Simulation summary

Crystal, System, Method, Remark, Band position with Morse anharmonic correction [cm⁻¹]
amorphous InGaZnO4 surface model (OH coverage = 6.9 nm⁻²), "band of the O-H stretch of weakly hydrogen-bonded OH bonded to Ga (one mode per cell) at the reacting site after the step O-H* + AlMe3 → O-AlMe2* + CH4, cell area 1.2 nm²", r²SCAN+rVV10, "such values missed their lab check in r2SCAN+rVV10; one small patch, and a learned potential made the glass; the product may have lower forms; rough for a hydrogen-bonded group", 3573
β-Si3N4(0001) with 6.0 NH2 and 6.0 NH per nm², "band of the symmetric N-H stretch of hydrogen-bonded NH2 bonded to Si (one mode per cell) at the reacting site after the step Ru(chd)(CO)3 → Ru(chd)(CO)2* + CO (chd = 1,3-cyclohexadiene), 1.5 nm² cell", r²SCAN+rVV10, such values missed their lab check in r2SCAN+rVV10; the product may have lower forms; rough for a hydrogen-bonded group, 3379
(-111) facet of monoclinic ZrO2 hydroxylated to 4.5 bridging OH sites per nm², "band of the O-H stretch of weakly hydrogen-bonded OH bonded to Zr (one mode per cell) at the reacting site after the step O-HfCl3* + H2O → O-HfCl2(OH)* + HCl (earlier: HfCl4 binds at O-H and loses Cl as HCl), cell area 1.3 nm²", r²SCAN+rVV10, such values missed their lab check in r2SCAN+rVV10; the product may have lower forms; rough for a hydrogen-bonded group, 3566
amorphous SiO2 surface model (OH coverage = 4.1 nm⁻²), "band of the O-H stretch of hydrogen-bonded OH bonded to Si (one mode per cell) at the reacting site after the step O-H* + SiMe3Cl → O-SiMe2Cl* + CH4, cell area 1.5 nm²", r²SCAN+rVV10, "such values missed their lab check in r2SCAN+rVV10; one small patch, and a learned potential made the glass; the product may have lower forms; rough for a hydrogen-bonded group", 3358